the gas-phase ion-pair formation e⁻ + [CuBr]2 → CuBr⁺ + CuBr⁻ + e⁻; ωB97M-V//ωB97X-D3(BJ) (remark: not checked against measurements); minimum energy thermochemically required for the reaction at 0 K 10.42 eV